Compound, Space group, Method, Cell volume per atom [Å³/atom]
Tl₃HoI₆, "C2, #5", r2SCAN+rVV10, 44.0
CsAg2PuBr6, P-1, r2SCAN+U, 37.8
Rb₂USe₂S₂, "Immm, #71", r2SCAN+rVV10, 31.3
Hf2PtAl2, P4/mbm, r²SCAN, 17.7
Cs₄Pr₆C₂I₁₃, "I4₁/amd, #141", r2SCAN+rVV10, 40.9
Rb₂SrAs₂O₆, "C2/m, #12", r²SCAN, 18.5
Ti₂AuSn, "I4/mmm, #139", r²SCAN, 18.0
ZrNiRuGa, "F4̄3m, #216", r²SCAN, 14.8
MnPtS₄, "C2/m, #12", r2SCAN+rVV10, 18.8
Sr₂PdTiO₆, "P2₁/c, #14", r²SCAN, 12.0
Hf₂AuZn₆, "P3̄m1, #164", r²SCAN, 16.1
Y₂FePt₉, "P4/mmm, #123", r²SCAN, 16.4
La2Ag3Ga4Al, P-4m2, r²SCAN, 20.9
LaCe₂GeN₅, "I4/mcm, #140", r²SCAN, 13.9
Mg₂Pd₅Au, "Pbam, #55", r²SCAN, 15.5
Fe₅O(PO₄)₃, "P2₁/m, #11", r2SCAN+U, 12.3
Mg₅Rh₃, "I4/mmm, #139", r²SCAN, 15.9
CaMg2Au2In2, R-3m, r²SCAN, 22.7
YPdCuGe₂, "I4̄m2, #119", r²SCAN, 17.5
Tl₂SnGeBr₆, "P2₁/c, #14", r2SCAN+rVV10, 32.1
Y₈NiSe₄S₃, "R3̄m, #166", r²SCAN, 22.9
Ba₂Sr₂Y₂Cu₆O₁₃, "Fmm2, #42", r²SCAN, 13.6
Lu₅Si₃C, "P6₃/mcm, #193", r²SCAN, 20.0
Mg₂Cu₂Zn, "C2/c, #15", r²SCAN, 15.7